Q: What does a mean-field microkinetic model on rev-vdW-DF2 (worse than guessing on published processes) give for the (EtCp)Ir(CHD)/H2O thermal ALD process for Ir on Ir(211) (doses: 10 Pa for 2 s then 100 Pa for 10 s, with 5 s purges, chd: 1,3-cyclohexadiene) (remark: this model missed its lab check; every site acts as a step edge in the model; the precursor already loosens a ligand as it lands; the model has no sink for the precursor's carbon, so any that stays limits growth; the precursor may go on decomposing, so the real window may end far lower; the film may be impure; by-products leave only because the model's crowding weakens their binding)?
A: The minimum temperature of the ALD window, scanned from 50 to 400 °C is 400 °C.

Task: estimate the result of a mean-field microkinetic model on rev-vdW-DF2 (worse than guessing on published processes) for thermal ALD of Pt on Pt(111) with a MeCpPt(CH3)3 half-cycle then a N2O half-cycle (doses: 10 Pa for 2 s then 100 Pa for 10 s, with 5 s purges) (remark: this model missed its lab check; the model has no sink for the precursor's carbon, so any that stays limits growth; rests on which adsorbates are assumed to crowd each other; the precursor may go on decomposing, so the real window may end far lower; the film may be impure).
Answer: minimum temperature of the ALD window, scanned from 50 to 400 °C 400 °C

Task: estimate the result of a mean-field microkinetic model on optB88-vdW//rev-vdW-DF2 (worse than guessing on published processes) for Ru-on-Ru(10-15) thermal ALD (Ru(EtCp)(dmpd) → O2) (doses: 10 Pa for 2 s then 100 Pa for 10 s, with 5 s purges, dmpd: 2,4-dimethylpentadienyl) (remark: this model missed its lab check; every site acts as a step edge in the model; the precursor already loosens a ligand as it lands; the model has no sink for the precursor's carbon, so any that stays limits growth; saturation is unsure, as dense layers rebuild the surface).
Answer: minimum temperature of the ALD window, scanned from 50 to 400 °C 200 °C